DFT results

Crystal & Space group & Case & Method & Remark & Energy of formation [eV/atom] \\
\hline
AlInMnNi & No. 99 & superlattice, 1/1 stacking & DFT-LDA & doubtful: it includes the strain energy of another functional's geometry & -0.16 \\
PbGeC2 & No. 186 & - & DFT (PBE) & - & 1.04 \\
InScGaAlO6 & No. 146 & superlattice, 1/1 stacking & r2SCAN meta-GGA & doubtful: it includes the strain energy of another functional's geometry & -2.75 \\
TiWAl2Co2 & No. 44 & superlattice, 1/1 stacking & DFT (PBE) & - & -0.31 \\
Al4SbAsBi2 & P-4m2 & 3 + 3 superlattice & MACE-MPA-0 (machine-learned potential) & - & -0.08 \\
HfTiSiGe & Pmmm & 1 + 1 superlattice & vdW-DF2 & doubtful: it relaxed to a cell whose proportions differ from the given one's by over 8% & -0.21 \\
Mg6SSe5 & No. 8 & - & DFT (PBE) & - & -1.28 \\
Ti2CoCu & No. 129 & - & DFT (PBEsol) & doubtful: it includes the strain energy of another functional's geometry & -0.13 \\